{"compound": "polar orthorhombic HfO2", "space_group": "Pca21, No. 29", "system": "Si dopant on a Hf site adjacent to a Si dopant on a Hf site, charge 0, C1 symmetry, local vibrational mode: the highest of 2 found about its light atoms, mostly of atoms other than the defect's Si and Si", "method": "RPBE at r2SCAN's lattice", "remark": "its lab check passed, but had no case like this", "harmonic vibrational frequency (96-site supercell) [cm^-1]": 837}
{"compound": "amorphous In-Ga-Zn-O (In:Ga:Zn = 1:3:2)", "system": "Ga atom (bonded to 4 O; 3.14 Å from the defect) at interstitial H (charge -1; as a hydroxyl; nearest metals Zn at 2.6 Å, In at 2.6 Å, In at 2.7 Å, Ga at 3.0 Å and Ga at 3.1 Å)", "method": "DFT-r2SCAN", "remark": "not checked against measurements; a learned potential made the glass; metals trap two of the electrons, and in HSE06 such forms are almost never as stable as charge +1; without the cell's charged background, about 0.2 eV higher per unit of positive charge; with the core hole its sign may differ", "initial-state gallium 1s core-electron binding energy minus its mean value in the film without defects [eV]": 0.12, "initial-state chemical shift of the Ga 1s XPS binding energy from the same atom's defect-free value [eV]": 0.12}
{"compound": "one manganese atom on an unsupported 1T-phase SnS2 monolayer with one sulfur vacancy on the upper side", "method": "RPBE on r2SCAN+rVV10 geometries", "remark": "not checked against measurements; a trap on the path costs more to leave; from below, a trap on the path costs more to leave; assumes that the spin changes freely", "through-layer migration barrier for an atom landing on the lower face, relative to its landing site [eV]": 0.59}
{"compound": "amorphous Si2N2O", "system": "one Ne atom, at one cell's lowest site, centred 2.56 Å from the nearest atom of the undisturbed glass, closest contact Ne to O 2.62 Å, at rest", "method": "r2SCAN+rVV10", "remark": "a learned potential made the glass", "Ne Bader charge [e]": -0.03, "maximum displacement magnitude among the glass matrix atoms [Å]": 0.06, "distortion energy of the glass matrix [eV]": 0.01}
{"compound": "beta-Ga2O3", "system": "Be dopant on a Ga site adjacent to a S dopant on an O site, charge +3, at a 6-fold site of Ga and a 4-fold site of O, C1 but nearly Cs symmetry, atom: the defect's Be, with 3 O and 1 S as neighbours", "method": "DFT-r2SCAN", "remark": "the structure may be metastable in r2SCAN", "on-site IFC along the stiffest principal axis (rest of the lattice fixed) [eV/Å²]": 17.8, "on-site IFC (intermediate axis, other atoms fixed) [eV/Å²]": 14.0, "minimum principal value of the onsite force-constant tensor Φ_ii (all other atoms clamped) [eV/Å²]": 9.24}
{"compound": "amorphous SiO2 surface bearing 4.1 OH groups per nm²", "system": "bis(cyclopentadienyl)dihydridomolybdenum adsorbed on a full inhibitor layer of bis(dimethylamino)dimethylsilane (bound by SiMe2(NMe2)2 + H* → SiC4H12N* + C2H7N; 2.1 per nm²), less one molecule per cell,, lateral cell area: 1.45 nm²", "method": "r2SCAN+rVV10", "remark": "one patch of a glass that a learned potential made; the reference layer relaxed to a lower form; the slab has a lower form", "shortest hydrogen–oxygen distance, from the molecule to the surface [Å]": 2.30, "vertical distance of the precursor's Mo above the undisturbed layer's highest heavy atom [Å]": 0.0, "net charge of the adsorbed molecule by Bader charge analysis [e]": 0.00}
{"compound": "amorphous In-Ga-Zn oxide (In:Ga:Zn = 1:4:1)", "system": "O atom (neighbours Ga at 1.86 Å (which has 4 O), Ga at 1.92 Å (5 O), In at 2.09 Å (5 O)), defect-free, quenched sample 2", "method": "DFT-r2SCAN", "remark": "not checked against measurements; a learned potential made the glass", "initial-state oxygen 1s core-electron binding energy minus its mean value in the film without defects [eV]": 0.29}
{"compound": "Rh on W's site in free-standing monolayer 2H-WS2", "method": "DFT-HSE06", "remark": "a hybrid suits the metal reservoir poorly; not checked against measurements", "formation energy of the uncharged defect relative to face-centred cubic rhodium and body-centred cubic tungsten [eV]": 3.72}